SOGGA11 gives Cl₆OSTi (space group P-1) ((001) plane strained biaxially by -1%) (remark: doubtful) a CBM effective mass of 3.42 mₑ.
rev-vdW-DF2 predicts that CN6O (space group Pnma) (+2.25% biaxial strain in the (001) plane, other dimensions held) (remark: doubtful: two programs disagree under rev-vdW-DF2) has a CBM effective mass of 3.49 mₑ.